DFT results

Compound & System & Functional & Mean r(Hf–C) [Å] & Intermolecular d$_{min}$(C···H) [Å] & Shortest intermolecular d(H···H) [Å] & Shortest intermolecular d(C···C) [Å] \\
\hline
solid Hf(C17H29)(C7H7) (C17H29 has SMILES CC(C)c1c[c-](C(C)C)c(C(C)C)c1C(C)C, C7H7 has SMILES C1=CC=C[CH-]C=C1) & molecular solid, space group: P21/c, formula units per primitive cell: 4, packing: hypothetical, from the Zr analog & rev-vdW-DF2 & 2.386 & 2.65 & 2.09 & 3.56 \\
solid Hf(C13H21)(C7H7) (C13H21 has SMILES CC(C)(C)c1cc[c-](C(C)(C)C)c1, C7H7 has SMILES C1=CC=C[CH-]C=C1) & molecular solid, space group: P21/c, formula units per primitive cell: 4, packing: hypothetical, from the Zr analog & rev-vdW-DF2 & 2.377 & 2.46 & 2.10 & 3.41 \\